First-principles data

With r2SCAN+rVV10 with HSE06 band edges, we obtain for O_Bi in cubic Y3Au3Bi4 [I-43d, no. 220] (remark: further charges may be stable) an ε(+1/−1) − Ev of 0.24 eV, an Ec − ε(+1/−1) of 0.50 eV, an ε(−1/−2) − Ev of 0.57 eV, an Ec − ε(−1/−2) of 0.18 eV, an ε(−2/−3) − Ev of 0.65 eV and an Ec − ε(−2/−3) of 0.09 eV.
With r2SCAN+rVV10 with HSE06 band edges, we obtain for Mo on As's site in KLi2AsSe4 [I-42m] (remark: further charges may be stable) a number of unpaired electrons per defect of charge +1 of 0.00 and a number of unpaired electrons per defect of charge 0 of 1.